crystal, symmetry, functional, remark, V2MoPd–W2MoPd mixing energy (P4/nmm endmembers as reference) [meV atom⁻¹]
V7WMo4Pd4, I4mm, r2SCAN+SOC, doubtful: it includes the strain energy of another functional's geometry, -30.95